First-principles data

Crystal	Space group	Theory	Result
LaYRh2	Amm2	r2SCAN	imaginary part of the interband dielectric function at 0.5 eV 50; imaginary part of the interband dielectric function at 0.75 eV 44; imaginary part of the interband dielectric function at 1 eV 44; imaginary part of the interband dielectric function at 1.25 eV 36; imaginary part of the interband dielectric function at 1.5 eV 32; imaginary part of the interband dielectric function at 2 eV 27
HfCoPt2	I4/mmm	r2SCAN	imaginary part of the interband dielectric function at 3 eV 23; imaginary part of the interband dielectric function at 5 eV 12
Hf5ZnSb3	P63/mcm	r2SCAN	imaginary part of the interband dielectric function at 3 eV 12; imaginary part of the interband dielectric function at 5 eV 12
Ca4Zn3Sn	R-3m	r2SCAN	imaginary part of the interband dielectric function at 0.5 eV 41; imaginary part of the interband dielectric function at 0.75 eV 15; imaginary part of the interband dielectric function at 1 eV 9.3; imaginary part of the interband dielectric function at 1.25 eV 10; imaginary part of the interband dielectric function at 1.5 eV 15; imaginary part of the interband dielectric function at 2 eV 13
HfNi2Cu	I4/mmm	r2SCAN	imaginary part of the interband dielectric function at 3 eV 16; imaginary part of the interband dielectric function at 5 eV 14
Er4Ir7Ge6	Im-3m	r2SCAN	imaginary part of the interband dielectric function at 3 eV 18; imaginary part of the interband dielectric function at 5 eV 10
NbNiP2	Pnma	r2SCAN	imaginary part of the interband dielectric function at 3 eV 14; imaginary part of the interband dielectric function at 5 eV 16
Fr3AuPo	P6_3/m	r²SCAN+rVV10	imaginary part of the interband dielectric function at 3 eV 3.0; imaginary part of the interband dielectric function at 5 eV 3.3
EuNiAl4Si2	P4/mmm	r2SCAN	imaginary part of the interband dielectric function at 0.5 eV 34; imaginary part of the interband dielectric function at 0.75 eV 28; imaginary part of the interband dielectric function at 1 eV 24; imaginary part of the interband dielectric function at 1.25 eV 24; imaginary part of the interband dielectric function at 1.5 eV 22; imaginary part of the interband dielectric function at 2 eV 22
ScCuAuIn	F-43m	r2SCAN	imaginary part of the interband dielectric function at 0.5 eV 13; imaginary part of the interband dielectric function at 0.75 eV 17; imaginary part of the interband dielectric function at 1 eV 17; imaginary part of the interband dielectric function at 1.25 eV 34; imaginary part of the interband dielectric function at 1.5 eV 28; imaginary part of the interband dielectric function at 2 eV 16
Sc5PtAl4	P4/mmm	r2SCAN	imaginary part of the interband dielectric function at 3 eV 12; imaginary part of the interband dielectric function at 5 eV 8.2
Pt3Cu4	R3	r2SCAN	imaginary part of the interband dielectric function at 0.5 eV 86; imaginary part of the interband dielectric function at 0.75 eV 67; imaginary part of the interband dielectric function at 1 eV 50; imaginary part of the interband dielectric function at 1.25 eV 43; imaginary part of the interband dielectric function at 1.5 eV 34; imaginary part of the interband dielectric function at 2 eV 22
BaPd6As4	P-6m2	r2SCAN	imaginary part of the interband dielectric function at 0.5 eV 95; imaginary part of the interband dielectric function at 0.75 eV 46; imaginary part of the interband dielectric function at 1 eV 32; imaginary part of the interband dielectric function at 1.25 eV 27; imaginary part of the interband dielectric function at 1.5 eV 19; imaginary part of the interband dielectric function at 2 eV 11
Y3PtIn3Si2	P-62m	r2SCAN	imaginary part of the interband dielectric function at 3 eV 19; imaginary part of the interband dielectric function at 5 eV 7.1
Ca8Pt2Bi	C2/m	r2SCAN	imaginary part of the interband dielectric function at 3 eV 6.1; imaginary part of the interband dielectric function at 5 eV 4.4
Ca7Al10	R-3m	r2SCAN	imaginary part of the interband dielectric function at 3 eV 13; imaginary part of the interband dielectric function at 5 eV 4.4